Computed values

| Crystal | Space group | Theory | Remark | Result |
|---|---|---|---|---|
| Sr2SbSnBi | P21/m | DFT (PBEsol) | - | Hill shear modulus 9.56 GPa; Hill Young's modulus EH 25.84 GPa; ν (Hill average) 0.351; longitudinal acoustic velocity (polycrystalline average) 2.687 km/s; polycrystalline shear wave velocity 1.287 km/s; Debye temperature from elastic constants 130.5 K |
| PtCuAl | Imm2 | EAM (force field) | doubtful: it relaxed to a cell whose proportions differ from the given one's by over 8% | Hill shear modulus 46.77 GPa; Hill Young's modulus EH 127.8 GPa; ν (Hill average) 0.366; longitudinal acoustic velocity (polycrystalline average) 4.397 km/s; polycrystalline shear wave velocity 2.019 km/s; Debye temperature from elastic constants 282.5 K |
| GaAl4N5 | I-4 | PET-MAD-S 1.6 (machine-learned potential) | - | Hill shear modulus 127.9 GPa; Hill Young's modulus EH 314.5 GPa; C11 331.4 GPa; C12 105.0 GPa; C13 145.1 GPa; C33 292.8 GPa |
| InGaGe2O7 | Imma | DFT (PBEsol) | - | Hill shear modulus 67.40 GPa; Hill Young's modulus EH 183.2 GPa; highest phonon frequency at q = 0 for the cell used in the calculation 847.1 cm⁻¹; ν (Hill average) 0.359; longitudinal acoustic velocity (polycrystalline average) 6.806 km/s; polycrystalline shear wave velocity 3.195 km/s |
| GaScAl2N4 | Cm | MACE-MPA-0 (machine-learned potential) | - | Hill shear modulus 119.2 GPa; Hill Young's modulus EH 302.5 GPa; highest phonon frequency at q = 0 for the cell used in the calculation 655.3 cm⁻¹; mixing enthalpy with respect to C2/m GaAl3N4 and C2/m GaSc3N4 44.29 meV atom⁻¹; ν (Hill average) 0.269; longitudinal acoustic velocity (polycrystalline average) 8.814 km/s |
| Ti3TaO | Pm-3m | MACE-MPA-0 (machine-learned potential) | - | Hill shear modulus 47.03 GPa; Hill Young's modulus EH 126.9 GPa; C11 168.0 GPa; C12 126.9 GPa; C44 80.99 GPa; ν (Hill average) 0.349 |
| TlPbI3 (thallium lead triiodide) | R-3 | PET-OMat-S (machine-learned potential) | - | Hill shear modulus 3.34 GPa; Hill Young's modulus EH 9.21 GPa; C11 16.97 GPa; C12 11.43 GPa; C13 10.18 GPa; C33 15.51 GPa |
| ScInSSe | R3m | PET-OMat-S (machine-learned potential) | - | Hill shear modulus 18.68 GPa; Hill Young's modulus EH 47.50 GPa; C11 68.94 GPa; C12 19.50 GPa; C13 16.58 GPa; C33 68.48 GPa |
| Pt2CuAl | I4/mmm | PET-MAD-S 1.6 (machine-learned potential) | - | Hill shear modulus 77.55 GPa; Hill Young's modulus EH 205.0 GPa; C11 284.7 GPa; C12 153.7 GPa; C13 155.6 GPa; C33 234.4 GPa |
| Ba3HfSn2O9 | P-3m1 | DFT (PBEsol) | - | Hill shear modulus 99.01 GPa; Hill Young's modulus EH 246.2 GPa; C11 290.4 GPa; C12 92.64 GPa; C13 96.58 GPa; C33 284.5 GPa |
| NbNi4Al5 | P4/mmm | MACE-MPA-0 (machine-learned potential) | - | Hill shear modulus 77.30 GPa; Hill Young's modulus EH 201.8 GPa; C11 226.2 GPa; C12 135.0 GPa; C13 147.5 GPa; C33 241.8 GPa |
| ZrTi2Os3 | P-3m1 | PET-OMAD-S (machine-learned potential) | - | Hill shear modulus 103.7 GPa; Hill Young's modulus EH 269.3 GPa; highest phonon frequency at q = 0 for the cell used in the calculation 267.8 cm⁻¹; mixing enthalpy with respect to Pm-3m TiOs and Pm-3m ZrOs 51.74 meV atom⁻¹; ν (Hill average) 0.299; longitudinal acoustic velocity (polycrystalline average) 5.138 km/s |
| HfGeSe | P4/nmm | DFT (PBEsol) | - | Hill shear modulus 79.48 GPa; Hill Young's modulus EH 196.2 GPa; C11 210.4 GPa; C12 83.27 GPa; C13 79.19 GPa; C33 204.3 GPa |
| NaBeP | P-6m2 | PET-OMAD-S (machine-learned potential) | - | Hill shear modulus 36.43 GPa; Hill Young's modulus EH 88.23 GPa; C11 162.8 GPa; C12 30.98 GPa; C13 7.70 GPa; C33 77.11 GPa |
| BaAuSnGe2 | I4mm | SevenNet-l3i5 (machine-learned potential) | - | Hill shear modulus 10.23 GPa; Hill Young's modulus EH 28.89 GPa; C11 67.95 GPa; C12 48.10 GPa; C13 47.66 GPa; C33 73.45 GPa |
| Y2ZnSb | Amm2 | PET-OMAD-S (machine-learned potential) | - | Hill shear modulus 36.54 GPa; Hill Young's modulus EH 91.86 GPa; ν (Hill average) 0.257; longitudinal acoustic velocity (polycrystalline average) 4.256 km/s; polycrystalline shear wave velocity 2.434 km/s; Debye temperature from elastic constants 277.0 K |
| TiVSn2O8 | Immm | DFT (PBEsol) | - | Hill shear modulus 101.8 GPa; Hill Young's modulus EH 263.9 GPa; highest phonon frequency at q = 0 for the cell used in the calculation 761.0 cm⁻¹; highest spin magnetic moment among all atomic sites 0.821 μ_B; ν (Hill average) 0.296; longitudinal acoustic velocity (polycrystalline average) 7.793 km/s |
| ZrSiSe | P4/nmm | DFT (r2SCAN) | - | Hill shear modulus 61.98 GPa; Hill Young's modulus EH 145.5 GPa; C11 242.8 GPa; C12 55.39 GPa; C13 52.96 GPa; C33 52.92 GPa |
| ScNbB2 | Amm2 | SevenNet-l3i5 (machine-learned potential) | - | Hill shear modulus 105.3 GPa; Hill Young's modulus EH 262.9 GPa; ν (Hill average) 0.248; longitudinal acoustic velocity (polycrystalline average) 7.672 km/s; polycrystalline shear wave velocity 4.442 km/s; Debye temperature from elastic constants 634.2 K |
| TiFe3CoAu | R3m | EAM (force field) | - | Hill shear modulus 74.21 GPa; Hill Young's modulus EH 196.6 GPa; highest phonon frequency at q = 0 for the cell used in the calculation 423.2 cm⁻¹; mixing enthalpy with respect to F-43m TiCo4Au and F-43m TiFe4Au -5.287 meV atom⁻¹; ν (Hill average) 0.325; longitudinal acoustic velocity (polycrystalline average) 5.384 km/s |
| RbSc2Cl7 | Cmmm | DFT (PBEsol) | - | Hill shear modulus 20.03 GPa; Hill Young's modulus EH 51.54 GPa; ν (Hill average) 0.286; longitudinal acoustic velocity (polycrystalline average) 4.942 km/s; polycrystalline shear wave velocity 2.703 km/s |
| Zr6CSb | R-3 | MACE-MPA-0 (machine-learned potential) | - | Hill shear modulus 41.99 GPa; Hill Young's modulus EH 111.4 GPa; C11 172.7 GPa; C12 78.65 GPa; C13 72.46 GPa; C33 172.3 GPa |
| Sr4Zn | I4/mmm | PET-OMAD-S (machine-learned potential) | - | Hill shear modulus 10.73 GPa; Hill Young's modulus EH 26.03 GPa; C11 36.47 GPa; C12 2.37 GPa; C13 8.51 GPa; C33 24.54 GPa |
| TaIrSi | F-43m | WC | - | Hill shear modulus 87.30 GPa; Hill Young's modulus EH 232.0 GPa; C11 310.6 GPa; C12 184.1 GPa; C44 108.3 GPa |
| In7P4As2Sb | R3m | DFT (PBEsol) | - | Hill shear modulus 26.92 GPa; Hill Young's modulus EH 70.00 GPa; C11 99.24 GPa; C12 41.38 GPa; C13 34.00 GPa; C33 108.7 GPa |
| NbPd | P4/nmm | PET-OMat-S (machine-learned potential) | - | Hill shear modulus 43.62 GPa; Hill Young's modulus EH 121.1 GPa; C11 212.6 GPa; C12 201.6 GPa; C13 136.9 GPa; C33 247.1 GPa |
| CaCdH2O2F2 | Pm | SevenNet-0 (machine-learned potential) | - | Hill shear modulus 24.23 GPa; Hill Young's modulus EH 64.60 GPa; highest phonon frequency at q = 0 for the cell used in the calculation 3501 cm⁻¹; mixing enthalpy with respect to Pmn21 CaHOF and Pmn21 CdHOF -1.188 meV atom⁻¹; ν (Hill average) 0.333; longitudinal acoustic velocity (polycrystalline average) 5.068 km/s |
| P2Se | P2_1/m | PET-MAD-S 1.6+D3(BJ) (machine-learned potential) | - | Hill shear modulus 26.49 GPa; Hill Young's modulus EH 60.51 GPa; ν (Hill average) 0.142 |
| Zr2TiMoN4 | I4/mmm | SevenNet-0 (machine-learned potential) | - | Hill shear modulus 61.40 GPa; Hill Young's modulus EH 170.8 GPa; C11 443.2 GPa; C12 162.0 GPa; C13 160.3 GPa; C33 507.4 GPa |
| TiTa2NbC4 | P4/mmm | DFT (PBEsol) | - | Hill shear modulus 223.2 GPa; Hill Young's modulus EH 543.6 GPa; C11 602.7 GPa; C12 225.0 GPa; C13 129.9 GPa; C33 711.5 GPa |
| Ba6ZrS8 | Fm-3m | PET-OMAD-S+D3(BJ) (machine-learned potential) | - | Hill shear modulus 25.19 GPa; Hill Young's modulus EH 64.27 GPa; C11 105.0 GPa; C12 19.17 GPa; C44 17.35 GPa; ν (Hill average) 0.276 |
| In5Al2AsSb6 | R3m | PET-OMAD-S (machine-learned potential) | - | Hill shear modulus 22.74 GPa; Hill Young's modulus EH 58.54 GPa; C11 80.09 GPa; C12 28.96 GPa; C13 27.59 GPa; C33 84.46 GPa |